Calculated properties

## Cu (No. 225), Ru_Cu–F_Cu defect pair, 2.26 Å pair in a 108-site cell, parent sites 2.53 Å apart, 2 host atoms common to both first shells
r2SCAN results
remark: this method missed its lab check on indium's pairs in Cu and Ag
binding energy of the complex (positive if association is favoured): -0.166 eV

## one Ni atom on defect-free freestanding single-layer 1H-MoTe<sub>2</sub>
HSE06+rVV10 on r2SCAN+rVV10 geometries results
remark: the same calculation in r2SCAN+rVV10 missed its lab check
−ΔE<sub>ads</sub> at the most stable site, relative to the free atom: 3.10 eV
E<sub>TS</sub> (through-sheet penetration, free atom = 0): -2.83 eV

## individual Fe atom on a free-standing graphene membrane with one C vacancy, its 3 undercoordinated neighbours replaced by N
RPBE on r2SCAN+rVV10 geometries results
remark: the same calculation in r2SCAN+rVV10 missed its lab check
−ΔE<sub>ads</sub> at the most stable site, relative to the free atom: 3.79 eV
E<sub>TS</sub> (through-sheet penetration, free atom = 0): -2.02 eV
most favorable site energy, adatom on the perfect sheet as reference: -3.82 eV
energy of the penetration transition state referenced to the adatom on the pristine sheet: -2.04 eV

## one K atom on free-standing monolayer 1H-MoS2 with Nb in place of one Mo
r2SCAN+rVV10 results
remark: this method missed its lab check
−ΔE<sub>ads</sub> at the most stable site, relative to the free atom: 3.78 eV
E<sub>TS</sub> (through-sheet penetration, free atom = 0): 8.19 eV
lowest-energy-site energy with respect to bulk potassium: -2.86 eV
energy relative to bulk K at the transition state for passing through: 9.11 eV
most favorable site energy, adatom on the perfect sheet as reference: -1.85 eV
energy of the penetration transition state referenced to the adatom on the pristine sheet: 10.12 eV

## Al (No. 225), H_i–H_i defect pair, separated by 3.61 Å, 1 host atom adjacent to both, 4 Al around each H, 108-site supercell
RPBE on rescaled r2SCAN geometries results
remark: not checked against measurements; takes r2SCAN's k-mesh correction, which is too large for this functional
binding energy of the complex (positive if association is favoured): -0.017 eV

## single Ir atom on free-standing graphene with a six-atom vacancy (one ring removed) whose 6 edge atoms are each terminated by one F
rev-vdW-DF2 on r2SCAN+rVV10 geometries results
remark: the same calculation in r2SCAN+rVV10 missed its lab check; a lower state that displaces an atom of the sheet isn't counted
−ΔE<sub>ads</sub> at the most stable site, relative to the free atom: 2.24 eV
most favorable site energy, adatom on the perfect sheet as reference: -0.74 eV